DFT results

Crystal; Symmetry; System; Theory; Remark; Result; observed
NiZrGe4; No. 123; -1% biaxial strain in the (001) plane; r2SCAN meta-GGA; -; "a-axis length 3.779 Å; c 7.347 Å; ρ_calc 6.971 g/cm3; mean nearest-neighbour (NN) spacing 2.513 Å; shortest Ge nearest-neighbour distance 2.448 Å; maximum distance from Ge to its first-shell neighbors 3.114 Å"; -
Co4Ni3Ag; P2/m; -; r2SCAN meta-GGA; -; "average DOS within approximately ±0.2 eV of the Fermi level 0.822 states/eV per atom; spin polarisation near the Fermi level -66.39 %; largest atomic spin magnetic moment 1.958 μB"; -
ordered Mg0.5Zn0.5MoN2; No. 164; -1.2% uniaxial strain along [0001]; r2SCAN meta-GGA; -; volume 10 Å³ per atom; -
Mn2Ir3Ge; P63/mmc; -; r2SCAN meta-GGA; not the ground state; "elastic stiffness c13 130.2 GPa; elastic stiffness c33 343.7 GPa; elastic stiffness c44 35.21 GPa; largest atomic spin magnetic moment 4.288 μB; Poisson's ratio (Hill) 0.359; longitudinal sound velocity v_l (polycrystalline) 4.599 km/s"; -
IrTi2; No. 227; on the lattice of Ti2Co; DFT (PBEsol); -; average DOS within approximately ±0.4 eV of the Fermi level 1.148 states/eV per atom; -
SnPtLaSi; No. 63; -; DFT (PBEsol); -; volume 22 Å³ per atom; -
MnCo5Ga6; Immm; -; r2SCAN meta-GGA; -; magnetic moment 0.6 μB per atom; -
Mg3Cd2ZnTe6; P-4m2; -; PET-OMAD-S (machine-learned potential); -; "G_H 12.92 GPa; Young's modulus (Voigt–Reuss–Hill average) 34.85 GPa; elastic stiffness c11 59.91 GPa; elastic stiffness c12 21.98 GPa; elastic stiffness c13 32.91 GPa; elastic stiffness c33 50.04 GPa"; -
LaY2Al3O9; Cm; -; MACE-MPA-0 (machine-learned potential); -; volume 13 Å³ per atom; -
In3Co3Cu2; No. 189; -; PBEsol+DMFT; -; "largest persistent d-electron local moment in the paramagnet 0.948 μB; maximum short-time (τ = 0) d-shell moment 1.594 μB; quasiparticle mass enhancement 2.736"; -
PbNb5; No. 65; +2.4% shear strain between [001] and [100]; DFT (PBEsol); -; "average DOS within approximately ±0.2 eV of the Fermi level 0.847 states/eV per atom; E_strain 2.711 meV atom⁻¹; shear stress τ 1.978 GPa"; -
Ag3PO4; P-43n; +2.25% biaxial strain in the (001) plane; BEEF-vdW; -; "optical transition energy (median) 6.878 eV; E_strain 3.156 meV atom⁻¹; direction-averaged in-plane stress σ_ip (positive for tension) 1.662 GPa"; -
ZnSnSe2; No. 156; -; GW (G0W0 from HSE06); -; computed band gap E_g 1.3 eV; -
Al2Sr2Te5; No. 164; -; r2SCAN+D3(BJ); -; "ρ_calc 4.578 g/cm3; mean nearest-neighbour (NN) spacing 2.802 Å; a-axis length 4.412 Å; c 18.66 Å; average distance from the Sr site to its 6 nearest neighbors 3.235 Å"; -
Co8Ir3Fe3; No. 65; +3% uniaxial strain along [010], other dimensions held; DFT (PBEsol); -; "mean nearest-neighbour (NN) spacing 2.484 Å; shortest Ir nearest-neighbour distance 2.536 Å; maximum distance from Ir to its first-shell neighbors 2.675 Å"; -
MoSc2S; No. 166; -; HSE06 hybrid DFT; -; volume 19 Å³ per atom; -
Ti3S3SeTe2; No. 8; -; rev-vdW-DF2; -; computed band gap E_g 0.0 eV; -
TaCsAs2O8; No. 12; +1% biaxial strain in the (010) plane, other dimensions held; DFT-LDA; -; computed E_g (direct) 3.218 eV; -
BaRbP; No. 216; -; RS-DDH; -; "computed E_g (direct) 2.083 eV; optical transition energy (median) 4.441 eV"; -
BaSrRh2O6; P3m1; -; SevenNet-l3i5 (machine-learned potential); -; volume 15 Å³ per atom; -
LaCuGe; P63/mmc; on the lattice of YbCuGe; DFT (PBEsol); -; "mean nearest-neighbour (NN) spacing 2.634 Å; average distance from the La site to its 14 nearest neighbors 3.031 Å"; -
CaSiS3; No. 221; -; r2SCAN+D3(BJ)-ATM; -; average DOS within approximately ±0.2 eV of the Fermi level 0.352 states/eV per atom; -
Rb2MgH4; I4/mmm; -; DD-RSH-CAM; -; computed band gap E_g 5.8 eV; -
Ta2Se3; No. 11; +1.5% biaxial strain in the (100) plane; HSE06 hybrid DFT; -; volume 20 Å³ per atom; -
PtNi2Ti; No. 123; +3% biaxial strain in the (001) plane; r2SCAN meta-GGA; -; volume 13 Å³ per atom; -
Zr4NO; No. 109; -; MS-B86bl; -; average DOS within approximately ±0.4 eV of the Fermi level 0.479 states/eV per atom; -
cubic MoBaO3; -; -; r2SCAN meta-GGA; -; "average DOS within approximately ±0.2 eV of the Fermi level 0.384 states/eV per atom; G_H 101.7 GPa; Young's modulus (Voigt–Reuss–Hill average) 259.8 GPa; elastic stiffness c11 346.6 GPa; elastic stiffness c12 118.2 GPa; elastic stiffness c44 94.16 GPa"; shear modulus = 94 GPa (cubic perovskite)
Al2SrP2; No. 194; -; r2SCAN meta-GGA; -; "hole effective mass m_h* harmonically averaged over directions 0.223 m_e; optical transition energy (median) 4.285 eV"; -
SrOsF6; R-3m; -; HSE06 hybrid DFT; -; ΔE_f -2.7 eV/atom; -
Au2InSb; No. 11; P21/m order with 40% unlike pairs; r2SCAN meta-GGA; -; volume 22 Å³ per atom; -
C6N4 (TCNE); No. 14; -; HSE06+D3(BJ); -; computed E_g (direct) 3.031 eV; -
NiTa3W2; No. 123; -; r2SCAN meta-GGA; -; volume 16 Å³ per atom; -